{"formula": "InGaZnO4 in the amorphous state", "case": "O atom (bonded to 2 In and 1 Ga; 3.96 Å from the defect) at an O vacancy holding one H (charge -1; as H on metal; the missing O was bonded to 2 Ga and 1 Zn; nearest metals Ga at 1.9 Å, Zn at 2.1 Å, Ga at 2.7 Å, Ga at 3.1 Å and Zn at 3.4 Å)", "xc": "HSE06 on r2SCAN geometries", "remark": "such values missed their lab check; a learned potential made the glass; it may ionize in a larger cell; metals trap two of the electrons, and in HSE06 such forms are almost never as stable as charge +1", "quadrupole coupling C_Q of ¹⁷O [MHz]": 4.17}
{"formula": "Au2PbP2", "sg": "Cmcm, #63", "case": "r2SCAN-relaxed structure, a < c < b", "xc": "r²SCAN", "product ρλ of resistivity and mean free path (constant mean free path, along a) [×10⁻¹⁶ Ω m²]": 13.1, "product ρλ of resistivity and mean free path (constant mean free path, along b) [×10⁻¹⁶ Ω m²]": 19.3, "product ρλ of resistivity and mean free path (constant mean free path, along c) [×10⁻¹⁶ Ω m²]": 16.2, "product ρλ of resistivity and mean free path (constant mean free path, from the conductivity's mean over directions) [×10⁻¹⁶ Ω m²]": 15.8}
{"formula": "bare Al(111)", "case": "reaction HfCl4 → HfCl3* + Cl* (dissociative adsorption), 1.10 nm² cell", "xc": "RPBE//r2SCAN+rVV10", "remark": "not checked against measurements", "adsorption energy before reaction (negative if bound) [eV]": 0.31, "reaction energy (from the separated reactants to the product) [eV]": 0.43}
{"formula": "amorphous ZrO2 on amorphous SiO2", "case": "O atom (bonded to 2 Si at 1.63 Å with an angle of 130°; 0.1 Å into the amorphous ZrO2 from the interface) in a stack", "xc": "r2SCAN ΔSCF on HSE06 geometries", "remark": "atoms' shifts narrowly missed their lab check; one small model of the interface", "core-level O 1s binding-energy shift (relative to the mean line inside the amorphous ZrO2) [eV]": 1.67}